At the r2SCAN+rVV10 level, an isolated slab with 2 metal-atom layers built from bulk P42/nmc Hf0.5Zr0.5O2 in the (101) orientation (indices based on a 3.6 × 3.6 × 5.2 Å unit cell, layered Hf/Zr ordering, bare surfaces) (remark: not checked against measurements; the k-mesh can miss a band edge) shows an ionisation energy I measured to the upper of the slab's two vacuum levels of 7.17 eV, an ionization energy of the surface with the lower vacuum level of 7.13 eV, an E_EA on the high-vacuum-level side of the film of 2.70 eV, a depth of the conduction band minimum below the lower of the two surface vacuum levels of 2.66 eV and a calculated band gap (counting any surface states) of 4.48 eV.
At the r2SCAN+rVV10 level, a freestanding (110)-oriented monoclinic ZrO2 (P21/c) thin film with a thickness of 8 cation layers (1 O removed per 39 Å² of each surface, with 2 Cl added in place of each) (remark: the same calculation in HSE06 missed its lab check; the k-mesh can miss a band edge) shows an ionization energy from the bulk VBM averaged over both surfaces of 8.80 eV.
At the HSE06 on r2SCAN+rVV10 geometries level, a freestanding (-101)-oriented monoclinic HfO2 (P21/c) thin film with a thickness of 8 cation layers (each surface carrying 1 added HF per 35 Å²) (remark: not checked against measurements; sensitive to the arrangement of H; the k-mesh can miss a band edge) shows an ionisation potential averaged over the two faces of 8.46 eV, an electron affinity E_vac − E_C (avg. of both sides) of 2.66 eV and a calculated band gap (counting any surface states) of 5.81 eV.